Simulation summary

r²SCAN-D4//ωB97X-D3(BJ) gives the gas-phase dissociative electron attachment e⁻ + Hnacnac → nacnac + H⁻ (parent molecule: N,N'-dimethyl-2,4-pentanediimine (enamine), nacnac: the neutral radical of the N,N'-dimethyl-2,4-pentanediiminato ligand) (remark: not checked against measurements) a thermochemical threshold energy at 0 K of 3.05 eV. DFT-PBEsol gives In-doped wurtzite Al₀.₈₃Sc₀.₁₇N with In on 4.17% of cation sites (stress-free, one quasi-random Al38Sc8In2N48 cell) (remark: not checked against measurements) a lattice constant a of 3.200 Å and a lattice constant c of 5.045 Å. HSE06 (relaxed in HSE06) gives a single H2O inserted into amorphous In-Ga-Zn oxide (2:1:2 cation ratio) as an intact molecule or an OH pair (at a site beside a void where it rests at charge 0 as two hydroxyls, with O bonded to Zn at 1.90 Å, In at 2.18 Å, and O bonded to Zn at 2.06 Å, Zn at 2.16 Å, Zn at 2.22 Å, Fermi level at the conduction band minimum, against water vapour) (remark: a learned potential made the glass; not checked against measurements, and a related check on crystals missed; without dispersion; one site in one model; includes a lasting rearrangement of the glass) a formation energy (charge 0) of -0.50 eV. r²SCAN ΔSCF on r²SCAN+rVV10 geometries predicts that a Cl atom (in ClH2Si; bonded to Si) of the adsorbed product of the step SiH2Cl2 → SiH2Cl* + Cl* on pristine molybdenum (110) substrate (coverage 0.89 per nm²) (remark: not checked against measurements; the product may have lower forms) has a core-level Cl 2p3/2 binding-energy shift (relative to Cl bonded to Si in gaseous SiH2Cl2, after adding the adsorbate-free surface's work function) of -2.52 eV, an initial-state part of the Cl 2p3/2 shift (relative to Cl bonded to Si in gaseous SiH2Cl2, after adding the adsorbate-free surface's work function) of -0.07 eV and a final-state (screening) part of the Cl 2p3/2 shift (relative to Cl bonded to Si in gaseous SiH2Cl2, after adding the adsorbate-free surface's work function) of -2.45 eV. r²SCAN+rVV10 predicts that the reaction [C4H10O3P]H* + HfCl4 → [C4H10O3P]HfCl3* + HCl at a full inhibitor layer of butylphosphonic acid (bound by BuPO3H2 + OH* → PC4H10O3* + H2O; 4.5 per nm²), less one molecule per cell, on hydroxylated monoclinic ZrO2(-111), with 4.5 bridging OH per nm² (1.33 nm² cell) (remark: not checked against measurements; an unconfirmed saddle; the reference layer relaxed to a lower form) has a transition-state energy (relative to the separated reactants) of 0.13 eV and an activation barrier (from the adsorbed state) of 0.60 eV. BEEF-vdW on rev-vdW-DF2 geometries predicts that an ordered monolayer of the amine C8H19N (R-NH2 → RNH2*, R = octyl) on unfunctionalized TiN(100) (remark: this kind of calculation missed its lab check) has a packing density with the lowest energy per molecule (out of 3.2, 3.74 and 4.48) of 3.20 molecules/nm². DFT-r2SCAN gives an O atom (bonded to 3 In and 1 Ga; 3.31 Å from the defect) at an O vacancy (charge 0; the missing O was bonded to 2 In and 2 Zn; nearest metals In at 1.6 Å, Zn at 1.8 Å, Zn at 2.1 Å, In at 2.3 Å and Ga at 3.7 Å) in amorphous In-Ga-Zn oxide (In:Ga:Zn = 5:1:6) (remark: such values missed their lab check; a learned potential made the glass) a quadrupole coupling C_Q of ¹⁷O of 2.32 MHz and a field-gradient asymmetry η of 0.40. harmonic transition-state theory on optB88-vdW//rev-vdW-DF2 gives the reaction cyclo[CH2CH2CHCHCH]* → CpH* + H* on Rh(111) (remark: the same calculation in rev-vdW-DF2 missed its lab check on barriers; the saddle is mainly another motion than the bond's breaking) a log10 of the forward rate constant in s⁻¹ (200 °C) of 9.1, a log10 of the forward rate constant in s⁻¹ (300 °C) of 9.7, a log10 of the forward rate constant in s⁻¹ (400 °C) of 10.2 and a log10 of the backward rate constant in s⁻¹ (300 °C, per site at unit coverages) of 6.2. ωB97X-D3(BJ) gives gaseous RuH(PF3)4 (name: hydridotetrakis(trifluorophosphine)ruthenium) a lowest Hirshfeld spin population on one trifluorophosphine ligand of 0.07 and a highest Hirshfeld spin population on one trifluorophosphine ligand of 0.12. r²SCAN+rVV10 gives the reaction Si-O + HF → Si-F + H-O of one molecule with one Si-O bond in porous organosilicate glass (SiCOH) with two methyl groups to three Si (modelled as Si27C18O45H54) (at one 1.62 Å bond picked as typical, with the attacked Si bonded to 3 O and 1 C, and the leaving O to 2 Si at an angle of 139° to the bond) (remark: the glass is a bond-switching model; the highest of 2 saddles; rough, as the saddle's unstable mode wasn't resolved) a zero-point correction to the transition-state energy (relative to the free gas and the empty glass) of 0.04 eV. LAK on r²SCAN geometries predicts that an O atom (bonded to 2 Ga and 1 Zn; 2.98 Å from the defect) at an O vacancy (charge 0; the missing O was bonded to 1 In and 2 Ga; nearest metals Ga at 1.4 Å, In at 1.9 Å, Ga at 2.0 Å, In at 3.5 Å and In at 3.6 Å) in amorphous indium gallium zinc oxide with an atomic ratio of In:Ga:Zn = 4:1:1 (remark: such values missed their lab check; a learned potential made the glass) has a quadrupole coupling C_Q of ¹⁷O of 4.93 MHz. RPBE//rev-vdW-DF2 gives Ti(CH₃C(CH₂)CH₃)(CH₃)Cl₂(ad) → Ti(CH₃)Cl₂(ad) + CH₃C(CH₂)CH₃(ad) (γ-TiAl(110) slab, Al termination) (remark: this method puts whole depositions too far uphill; may include the slab's own magnetism) a reaction energy (each species adsorbed separately) of -0.53 eV. rev-vdW-DF2 predicts that CH₃CH(CH₃)CH₃ adsorption on Ru/Si-terminated CsCl-type RuSi(110) has a zero-point energy change on adsorption of -0.02 eV, a net Bader charge on the adsorbate of -0.01 e, a work function change on adsorption (one adsorbate per 0.97 nm²) of -0.44 eV and a highest harmonic wavenumber of the adsorbate of 2993 cm-1. rev-vdW-DF2 predicts that the elementary step *AlCl + *H → *Al + *HCl on the Al-terminated (110) surface of Al₃Ti (remark: this method puts whole depositions too far uphill) has a reaction energy (each species adsorbed separately) of 1.61 eV. r²SCAN+rVV10 predicts that the short-circuited TaC(111)/Pca2_1-HfO₂(001)/TaC(111) heterostructure with each electrode terminated by its Ta plane (8 cation planes thick, rock-salt TaC strained to fit the film, abrupt single-domain model, polarization counted from cubic fluorite, planes counted from the interface that the polarization points away from) (remark: not checked against measurements) has a mean cation Bader charge in cation plane 1 of 2.32 e, a mean cation Bader charge in cation plane 2 of 2.65 e, a mean cation Bader charge in cation plane 3 of 2.65 e, a mean cation Bader charge in cation plane 4 of 2.65 e, a mean cation Bader charge in cation plane 5 of 2.66 e and a mean cation Bader charge in cation plane 6 of 2.66 e. DFT-HSE06 gives near-interfacial V_O in an amorphous Al₂O₃/In₃GaZn₂O₈ bilayer, both layers amorphous (2.2 Å into the amorphous Al2O3 from interface 1, total charge +1, reaction: H in the O vacancy → the vacancy + H on a nearby anion) (remark: one path at one site in one model; an end point may not be fully relaxed; more than one step, with one saddle converged; the products have a lower arrangement; not checked against measurements) a reverse barrier of 2.51 eV. RPBE//r²SCAN+rVV10 predicts that the reaction H* → H(g) (desorption of a radical) at a surface Si atom on H-covered 3C-SiC(001)-2×1 (1.52 nm² cell) (remark: not checked against measurements) has a desorption energy of 3.54 eV. rev-vdW-DF2 gives CH2 adsorbed on Co/Si-terminated CoSi(100) a net Bader charge on the adsorbate of -0.88 e, a work function change on adsorption (one adsorbate per 1.17 nm²) of 0.00 eV and a highest harmonic wavenumber of the adsorbate of 3044 cm-1. r²SCAN+rVV10//rev-vdW-DF2 gives the reaction Ir(MeCp)(cod)* → Ir(cyclo[C(CH2)CHCHCHCH])(cod)* + H* on Ir(111) precovered with 0.6 (MeCp) per nm² (1.61 nm² cell, cod: 1,5-cyclooctadiene) (remark: the same calculation in rev-vdW-DF2 missed its lab check on clean surfaces' barriers) an activation barrier from the adsorbed reactant of 0.67 eV. rev-vdW-DF2 gives di-sec-butylamine adsorbed on bare Cu(111) (coverage 0.67 per nm², intact) (remark: the same calculation in r2SCAN+rVV10 missed its lab check) an adsorption energy (negative if bound) of -1.05 eV. RPBE//rev-vdW-DF2 predicts that *SiICH₂CHCH₂ → *SiCH₂CHCH₂ + *I on NiSi₂(111) (Si-terminated) (remark: not checked against measurements) has a reaction energy (each species adsorbed separately) of -0.04 eV. harmonic transition-state theory on rev-vdW-DF2 predicts that the decomposition of Zn(C₂H₅)* to Zn* + C₂H₅* over Ru(0001) (remark: this method missed its lab check on barriers) has a log10 of the forward rate constant in s⁻¹ (200 °C) of 8.6, a log10 of the forward rate constant in s⁻¹ (300 °C) of 9.2, a log10 of the forward rate constant in s⁻¹ (400 °C) of 9.6 and a log10 of the backward rate constant in s⁻¹ (300 °C, per site at unit coverages) of 6.3. DD-PBE0 gives O_i defect in amorphous In-Zn oxide, cation ratio In:Zn = 1:5 (at a site where it rests at charge 0 as a peroxide ion, with O bonded to In at 2.16 Å, In at 2.21 Å, and O bonded to Zn at 1.97 Å, Zn at 2.00 Å, Fermi level at the conduction band minimum, against ½O2) (remark: a learned potential made the glass; not checked against measurements, and a related check on crystals missed; a single hole may be bound too weakly; one site in one model; a lower form of another sort isn't counted) a formation energy (charge -1) of -0.08 eV. r²SCAN+rVV10//rev-vdW-DF2 gives the WSi₂(112) surface reaction cyclo[CH₂CH₂CH₂CH₂CH₂CH]* → cyclo[CH₂CH₂CH₂CH₂CHCH]* + H* (tetragonal crystal structure, silicon termination) (remark: the same calculation in rev-vdW-DF2 missed its lab check) an activation barrier from the adsorbed reactant of 1.76 eV. r²SCAN ΔSCF on r²SCAN+rVV10 geometries gives a C atom (in C2H5S; bonded to 3 H and C) of the adsorbed product of the step EtSH → SEt* + H* (EtSH dissociates at a bond to H) on pristine cobalt (0001) substrate (coverage 1.19 per nm²) (remark: not checked against measurements; the product may have lower forms) an initial-state part of the C 1s shift (relative to C bonded to 3 H and C in gaseous EtSH, after adding the adsorbate-free surface's work function) of 1.15 eV. r²SCAN+rVV10 gives the band of the Si-O stretch of OH bonded to Mo and Si (mixed with the motion of the slab's own bonds; one mode per cell) at the reacting site before the step O-H* + O-MoCl4* → (O)2MoCl3* + HCl (earlier: MoCl5 binds at O-H and loses Cl as HCl) on a-SiO₂ surface at a coverage of 4.1 OH/nm² (1.5 nm² cell) (remark: not checked against measurements; one small patch, and a learned potential made the glass; less sure, as it couples to atoms that were held) an infrared intensity (per cell, field normal to the surface) of 74 km/mol. DFT-HSE06 predicts that the point defect As_Ba in rhombohedral BTO in #160 (remark: this charge state isn't settled) has a distance from the As atom to its nearest neighbour, O (charge +3) of 1.73 Å, a displacement of the As atom from the lattice site (charge +3) of 1.51 Å, a distance from the As atom to its nearest neighbour, O (charge +1) of 1.82 Å and a displacement of the As atom from the lattice site (charge +1) of 0.99 Å. optB88-vdW//rev-vdW-DF2 predicts that the reaction AlI2* → AlI* + I* on Al/Co-terminated CoAl(110) (remark: the same calculation in rev-vdW-DF2 missed its lab check; a bond is so stretched that an adsorbate may be little more than its pieces) has an activation barrier from the adsorbed reactant of 0.17 eV. DD-PBE0 on r²SCAN geometries predicts that an extra Mg atom in organosilicate glass (SiCOH) with one methyl group to three Si (mean over cells' lowest sites) (remark: not checked against measurements; the glass is a bond-switching model) has a transition level above valence band (+2/0) of 5.86 eV. transition-state theory on r²SCAN+rVV10 predicts that one HCl molecule in Si₃₀C₁₀O₅₅H₃₀ model of organosilicate glass (SiCOH) with a methyl-to-silicon ratio of 1:3 (at one cell's bottleneck, centred 1.48 Å from the nearest atom of the undisturbed glass, closest contact H to H 1.78 Å) (remark: not checked against measurements; the glass is a bond-switching model; the top is approximate, as no saddle converged; uncertain by an order of magnitude or more; a real film may be far more permeable) has a log10 of the permeability in mol/(m s Pa) (that cell's, dilute gas, 200 °C) of -14.6 and a log10 of the permeability in mol/(m s Pa) (that cell's, dilute gas, 400 °C) of -14.4. r²SCAN+rVV10 predicts that a polar o-phase (Pca21) HfO₂ (111) film with 2 layers of metal ions and vacuum on both sides (polar axis c, with 4 H2O taken up on each face per 45 Å² cell) (remark: not checked against measurements; includes the effect of the field from its faces' net charge) has an excess energy per surface area (mean of both faces, relative to the crystal and free H2O at 0 K) of -0.266 J/m² and an energy relative to the bulk monoclinic (P21/c) phase and free H2O at 0 K of -141.6 meV per cation. r²SCAN+rVV10 gives In-doped wurtzite AlN with In on 50% of cation sites (stress-free, one quasi-random Al24In24N48 cell, single domain) (remark: this method missed its lab check) a piezoelectric constant d33 of 6.4 pm/V, a piezoelectric constant d31 of -3.0 pm/V, a piezoelectric constant d15 of -5.3 pm/V and a piezoelectric constant d33,f of a clamped film (along c) of 4.40 pm/V.